Calculated properties

With r²SCAN+SOC, we obtain for the (10-10) surface of ScPd2Ga in P63/mmc (3.7 Å film) a computed bandgap energy of 0.00 eV. Calculations on a neutral Th-site vacancy in Th3P4-type Th<sub>3</sub>Sb<sub>4</sub> (28-atom host supercell, Sb-rich regime) with DFT (PBEsol) (remark: doubtful) yield a formation energy E<sub>f</sub> of 1.72 eV. With vdW-DF, we obtain for Y<sub>5</sub>RhAu<sub>4</sub> in P4/mmm (remark: doubtful: it includes the strain energy of another functional's geometry) a formation energy from the elements of -0.90 eV/atom. Calculations on N-site C (site 5 of 7) in Hf<sub>4</sub>Ti<sub>3</sub>N<sub>7</sub> in R3m (4.76% C doping) with DFT (r2SCAN) yield a lattice parameter a of 3.136 Å, a unit cell dimension c of 53.21 Å, an average distance from the impurity site to the 6 nearest atoms of 2.225 Å and a relative change in volume per atom of 0.451 %. Calculations on Ga4Al2P3Sb3 in Cm with DFT (PBEsol) yield a bulk modulus of 65 GPa. Calculations on a neutral Pd-site vacancy (11-fold site) in SrPd<sub>6</sub>Sb<sub>4</sub> in P-6m2 (33-atom cell, chemical potentials of the pure elements) with SevenNet-l3i5 (machine-learned potential) yield a formation energy E<sub>f</sub> of 0.82 eV. Calculations on a neutral N-site vacancy (site 6 of 8) in ScInAl<sub>6</sub>N<sub>8</sub> in P3m1 (64 atoms per supercell) with HLE16 (remark: doubtful: the moment doesn't fit the electron count, so bands are partly filled on this k-mesh) yield a net μ<sub>spin</sub> per cell of 0.876 Bohr magnetons and a maximum local spin moment of 0.054 Bohr magnetons. With HSE12s, we obtain for Ti<sub>4</sub>W in P2<sub>1</sub>/m a computed bandgap energy of 0.00 eV. Calculations on a neutral Ga-site vacancy in TiCoPtGa in R3m (32-atom cell, chemical potentials of the pure elements) with DFT (r2SCAN) yield a formation energy E<sub>f</sub> of 3.22 eV. With DFT (r2SCAN), we obtain for TlIn<sub>4</sub>I<sub>5</sub> in Immm (remark: doubtful) a harmonic mean of the directional hole effective masses of 0.304 m_0. Calculations on Cu<sub>2</sub>ZnCl<sub>4</sub> in I-42m with SOGGA (remark: doubtful: it includes the strain energy of another functional's geometry) yield a formation energy from the elements of -0.68 eV/atom. With DFT (PBEsol), we obtain for Ni<sub>6</sub>Ag<sub>2</sub>Co<sub>3</sub>CuSn<sub>4</sub> in Cm a magnetic moment per atom of 0.18 μB per atom. Calculations on Hf<sub>6</sub>Al<sub>2</sub>N in Fm-3m with PET-OMat-S (machine-learned potential) yield an atomic volume of 18.6 Å^3/atom. With hybrid DFT (HSE06), we obtain for Pb substituting for Ge (4-fold site) in YPt2Ge2 in Cmme (1 in 12) a density of electronic states g(E) within roughly 0.4 eV on either side of the Fermi level of 0.410 states/eV per atom. Calculations on a free-standing 2D crystal of 2H-VSe<sub>2</sub> in P6<sub>3</sub>/mmc (3L) with r²SCAN+D3(BJ)-ATM yield a cleavage energy of 0.33 J/m². Calculations on TiSi3O8 in Immm with SCAN (remark: doubtful: it includes the strain energy of another functional's geometry) yield a formation energy from the elements of -3.00 eV/atom.